According to r²SCAN+rVV10, Pt5S7Se3 (P3m1) (ordering with P3m1 symmetry, 20% of pairs unlike) has a theoretical band gap Eg of 0.0 eV.
According to AM05, SnCdS2 (P4mm) has a theoretical band gap Eg of 0.0 eV.
At the BLYP level, TiC (P63mc) shows a theoretical band gap Eg of 0.2 eV.
According to HSE06, InAlPAs (Pmm2) (-1% strain applied along the [100] axis) has a theoretical band gap Eg of 1.8 eV.
According to GW (G₀W₀@PBE), LaScBiAlO6 (R3) (-3.6% uniaxial strain along [1-100]) has a theoretical band gap Eg of 3.6 eV.
According to GW (G₀W₀@PBE), SnGeO4 (P-3m1) (+2% isotropic strain within the (0001) plane) has a theoretical band gap Eg of 2.1 eV.
At the r²SCAN+rVV10 level, osbornite (TiN) ((001) biaxial strain, ε∥ = +1.5%, ε⊥ = 0) shows a theoretical band gap Eg of 0.0 eV. Measurements on unstrained TiN (rock-salt (B1), Fm-3m) find a band gap of 0 eV (a metal, no gap).
According to r²SCAN+rVV10, Ti2W2AlC3 (P3m1) has a theoretical band gap Eg of 0.0 eV.
At the PBEsol level, CdMgSeTe (P4/mmm) shows a theoretical band gap Eg of 0.0 eV.
At the PBEsol level, B2 ScRu (Pm-3m) (+3% uniaxial strain along [110]) shows a theoretical band gap Eg of 0.0 eV.
At the PBE0@PBE level, InGaPAs (P-4m2) ((001) biaxial strain, ε∥ = +1.5%, ε⊥ = 0) shows a theoretical band gap Eg of 1.6 eV.
At the HSEsol level, ScGa3O6 (P-3m1) shows a theoretical band gap Eg of 3.7 eV.